Simulation summary

According to PBEsol, tetragonal pentamolybdenum trisilicide(101) surface (I4/mcm) has a work function of 4.52 eV.

According to r2SCAN, yttrium scandium niobium oxide (Y₇Sc₂₄NbO₄₈) (R3̄) (remark: the magnetic order is undecided) has a magnetic moment of 0.03 μB/atom.

At the r2SCAN level, iron rhodium antimonide (FeRhSb₆) (C2/m) shows a largest atomic moment of 1.59 μB, a magnetisation of 0.00 T, a size of the spin polarisation at Fermi level of 0.00 % and a lead of parallel spins over the best other order of -25 meV per magnetic atom.

At the HSE06 level, erbium copper tungsten oxide (ErCuW₂O₈) (P1̄) (remark: 4f moments left out) shows a magnetic moment of 0.00 μB/atom.

At the r2SCAN+rVV10 level, In₃₂CP₃₁ (P4̄3m) shows a shear modulus of 31 GPa and a Young's modulus of 81 GPa.

At the r2SCAN0 level, barium copper hafnium oxide (Ba₁₅CuHf₁₆O₄₈) (I4mm) shows a volume of 14.4 Å³/atom.

According to r2SCAN, potassium copper selenide (KCu₄Se₃) (P4/mmm) has a density of 5.67 g/cm³, an energy above competing phases of 13 meV/atom, a cohesive energy of 3.45 eV/atom and a states at Fermi level of 0.37 per eV per atom.

At the r2SCAN level, Pd₃Pb intermetallic (Pm3̄m) shows a magnetic moment of 0.00 μB/atom.

At the r2SCAN level, LaHg₅ intermetallic (P6̄2m) shows a bulk modulus of 51 GPa.

According to r2SCAN+rVV10, against HSE06's band edges, v(Te) in bismuth indium telluride (BiInTe) (Pnma) has a defect's acceptor level, above the valence-band top of 0.62 eV and a defect's deepest level, from the nearer band edge of 0.36 eV.

At the HSE06 level, MgGeTeO6 (R3) shows a computed least direct gap of 5.01 eV, a density of 5.13 g/cm³ and an energy above competing phases of 35 meV/atom.

According to the study of a defect (r2SCAN, along one configuration coordinate), Na(Mg) in magnesium dioxide (MgO₂) (Pa3̄) has a width of the defect's emission band at half its height, at 300 K of 0.92 eV and a defect's Huang-Rhys factor of 14.3.

According to r2SCAN, neutral v(C) in niobium aluminum carbide (Nb₃AlC₂) (P6₃/mmc) (C-rich regime) has a formation energy of 1.47 eV.

According to r2SCAN, Zn2Zr3O8 (P63mc) has a bulk modulus of 139 GPa.

According to r2SCAN, scandium telluride (Sc₅Te₄) (I4/m) (NM calculation) has a formation energy of -1.14 eV/atom.

According to r2SCAN+rVV10, neutral v(Te) in tetragonal thallium indium telluride (Te-rich regime) has a formation energy of 2.09 eV.

In the lab, ScS (Fm-3m) shows a density of 3.66 g/cm³ (NaCl type, 298 K). According to r2SCAN, B1 scandium monosulphide has a density of 3.62 g/cm³, a cohesive energy of 5.58 eV/atom and a states at Fermi level of 0.513 per eV per atom.

According to r2SCAN, MnPd5 (Cmmm) has a density of 10.92 g/cm³, an energy above competing phases of -6 meV/atom, a cohesive energy of 4.22 eV/atom and a states at Fermi level of 0.71 per eV per atom.

According to HSE06, scandium rhodium oxide (ScRhO₃) (Pnma) has a computed band gap of 2.88 eV.

According to HSE06, kotoite-type trimagnesium diborate has a computed least direct gap of 7.69 eV.

According to r2SCAN+U, vanadium oxide (V₉O₁₇) (P1̄) has a capacity on filling it with Li of 36 mAh/g.

According to PBEsol, the (001) face of scandium hafnium nitride (Sc₅HfN₄) (C2/m) has a surface energy of 1.82 J/m2.

At the HSEsol level, barium thiocyanate (Ba(SCN)₂) (C2/c) shows a computed least direct gap of 5.06 eV, a computed band gap with spin-orbit coupling of 5.04 eV, a density of 2.84 g/cm³ and an energy above competing phases of 205 meV/atom.

At the r2SCAN+rVV10 level, La2Cu2In (P4/mbm) shows a formation energy of -0.36 eV/atom.

According to r2SCAN, Sr₃MgGe₂O₈ (C2/c) has a volume of 13.5 Å³/atom.

When Sr2Ta2O7 (Cmcm) is measured, the band gap is 4.5 eV and the band gap is 4.6 eV (powder). According to HSE06, strontium pyrotantalate (Sr₂Ta₂O₇) (Cmcm) has a computed least direct gap of 4.50 eV, a computed band gap with spin-orbit coupling of 4.47 eV, a density of 6.99 g/cm³ and an energy above competing phases of -21 meV/atom.

At the r2SCAN level, calcium tin oxide (CaSn₂O₃) (Pnma) shows a density of 5.12 g/cm³, an energy above competing phases of 133 meV/atom and a cohesive energy of 4.78 eV/atom.

According to r2SCAN, terbium palladium germanide (Tb₂Pd₅Ge₂) (C2/m) has a formation energy of -0.82 eV/atom.

According to r2SCAN, the (110) face of Ag₃Au₄ intermetallic (Immm) has a work function of 4.82 eV.

According to HSE06, HfXe15N16H16O48F32 (Cm) has a computed band gap of 2.77 eV.

At the r2SCAN+U level, Co(HCO₂)₂·2H₂O (P2₁/c) shows a formation energy of -1.09 eV/atom.

According to r2SCAN, the (11-20) surface of Dy2Fe12Al5 (R3m) has a surface energy of 1.89 J/m2.